Task: estimate the RPBE//rev-vdW-DF2 result for the reaction Ru(Me-amd)2(CO)2* → Ru(Me-amd)(CO)2* + Me-amd* on Ru(0001) precovered with 3.8 NH per nm² (1.59 nm² cell, Me-amd: N,N'-dimethylacetamidinate) (remark: the barrier may be far too high, as the path may not begin at the reactant's lowest pose; DFT didn't follow the whole path).
Answer: apparent activation energy relative to the gas-phase reactant 0.64 eV

Task: estimate the rev-vdW-DF2 result for the reaction MoO2Br2* → MoO2Br* + Br* on Mo(321) precovered with 6.3 Br per nm² (1.11 nm² cell) (remark: this method missed its lab check on clean surfaces' barriers; the saddle has no imaginary mode on a rigid slab; the layer rearranges into a higher form than its reference, and a lower one may exist).
Answer: apparent activation energy relative to the gas-phase reactant -3.18 eV

Task: estimate the RPBE//rev-vdW-DF2 result for the reaction Ni(CH2CHCH2)2* → Ni(CH2CHCH2)* + CH2CHCH2* on Ni/Si-terminated NiSi(111) precovered with 7.8 Ni per nm² (1.16 nm² cell) (remark: the barrier may be far too high, as the path may not begin at the reactant's lowest pose).
Answer: apparent activation energy relative to the gas-phase reactant -1.74 eV

Task: estimate the RPBE//rev-vdW-DF2 result for the reaction AlI3* → AlI2* + I* on Al/Sc-terminated Al3Sc(111) precovered with 7.7 Br per nm² (1.16 nm² cell).
Answer: apparent activation energy relative to the gas-phase reactant 1.81 eV

Task: estimate the rev-vdW-DF2 result for the reaction SiH3CH3* → SiH2CH3* + H* on Si-terminated PtSi(011) (axes b < a < c) precovered with 5.1 F per nm² (1.58 nm² surface supercell) (remark: this method missed its lab check on clean surfaces' barriers; any barrier to entering the layer is left out).
Answer: apparent activation energy relative to the gas-phase reactant -0.03 eV

Task: estimate the RPBE//rev-vdW-DF2 result for adsorbed AlH(CH3)2 splitting into adsorbed AlH(CH3) and adsorbed CH3 on the Al-terminated (110) facet of Al3Ta, precovered with 8.6 CH3 nm⁻² (1.4 nm² surface supercell) (remark: the layer has a lower arrangement that the search missed; the surface itself rearranges; the layer rearranges into a higher form than its reference, and a lower one may exist; any barrier to entering the layer is left out; only an estimate, as no saddle converged; a reactant or product has no intact minimum).
Answer: apparent activation energy relative to the gas-phase reactant 1.74 eV

Q: What does optB88-vdW//rev-vdW-DF2 give for cyclo[CH2CHCHCH2CHCHCHCH]* → cyclo[CCH2CHCHCHCHCH2CH]* + H* on Al/Cu-terminated θ-CuAl2(101) (remark: the same calculation in rev-vdW-DF2 missed its lab check)?
A: The apparent activation energy relative to the gas-phase reactant is 0.11 eV.

Q: What does RPBE//rev-vdW-DF2 give for the reaction CH3CH2I* → CH2CH2I* + H* on Rh(111) precovered with 1.9 (Cp) per nm² (1.57 nm² cell) (remark: any barrier to entering the layer is left out; only an estimate, as no saddle converged; further bonds break past the saddle)?
A: The apparent activation energy relative to the gas-phase reactant is 1.22 eV.

Q: What does rev-vdW-DF2 give for Co(CO)3(NO)(ads) → Co(CO)3(ads) + NO(ads) on CoAl(110) (Al/Co termination, Al precoverage 14.3 nm⁻²) (0.91 nm² surface supercell) (remark: this method missed its lab check on clean surfaces' barriers; the surface itself rearranges; only an estimate, as no saddle converged)?
A: The apparent activation energy relative to the gas-phase reactant is -2.49 eV.

Task: estimate the r2SCAN+rVV10//rev-vdW-DF2 result for TaBr5* → TaBr4* + Br* on H-precovered, Si-terminated TaSi2(10-12) (13.8 H/nm²) (1.53 nm² surface supercell) (remark: the same calculation in rev-vdW-DF2 missed its lab check on clean surfaces' barriers; any barrier to entering the layer is left out).
Answer: apparent activation energy relative to the gas-phase reactant -0.46 eV

Q: What does optB88-vdW//rev-vdW-DF2 give for the decomposition of H2O2* into OOH* and H* over Ir(111) with MeCp preadsorbed at 1.9 × 10¹⁴ cm⁻² (1.61 nm² surface supercell) (remark: the same calculation in rev-vdW-DF2 missed its lab check on clean surfaces' barriers; any barrier to entering the layer is left out)?
A: The apparent activation energy relative to the gas-phase reactant is -0.30 eV.

Task: estimate the optB88-vdW//rev-vdW-DF2 result for the reaction SiH3CH3* → SiH2CH3* + H* on Si-terminated tetragonal MoSi2(112) precovered with 1.8 C6H6 per nm² (1.65 nm² surface supercell) (remark: the same calculation in rev-vdW-DF2 missed its lab check on clean surfaces' barriers; any barrier to entering the layer is left out).
Answer: apparent activation energy relative to the gas-phase reactant 0.11 eV